First-principles data

Crystal; System; Theory; Net spin on all the O atoms [electrons]; Net spin on all the Sr atoms [electrons]; Net spin on all the Ta atoms [electrons]; Net spin on all the Zr atoms [electrons]
m-ZrO2; (Sr_Zr + Ta_Zr) complex, charge -2, spin 1/2, about C1 symmetry; DD-PBE0 on HSE06 geometries; 0.25; 0.00; 0.62; 0.13